First-principles data

r²SCAN predicts that the (001) surface of KAgSiO3 (C2/c) (10.0 Å film) has a surface energy of -0.14 J/m2.
AM05 gives the (11-20) surface of NiPt (P-6m2) (6.7 Å film) a work function of 4.58 eV.
PET-OMat-S (machine-learned potential) gives the GdZnSi(11-20) surface (P-6m2) (10.2 Å film) a surface energy of 1.32 J/m2.
GGA-PBE predicts that a neutral Sc vacancy (site 2 of 3) in Sc7AlN8 (Cmmm) (32-atom cell, from the pure elements) (remark: doubtful: it includes the strain energy of another functional's geometry) has a formation energy of 8.94 eV.
GGA-PBE gives the In3NPAs(11-20) surface (P3m1) (8.0 Å film) (remark: doubtful: it includes the strain energy of another functional's geometry) a surface energy of 0.36 J/m2.
GGA-PBE predicts that N_O in YAuO2 (P6_3/mmc) (under -1.5% of biaxial strain in the (0001) plane, 1 in 16) has a net spin moment of the cell of 1.001 μB and a largest spin moment on one atom of 0.342 μB.
AM05 predicts that the ScTiN2(0 1 0) surface (Pmmn) (8.8 Å film) has a density of states within about 0.2 eV of the Fermi level of 0.209 states/eV per atom.
GGA-PBE predicts that Co_Mg^{×} in Mg2CoO4 (Fd-3m) (28-atom cell, from the pure elements) has a formation energy of 2.38 eV.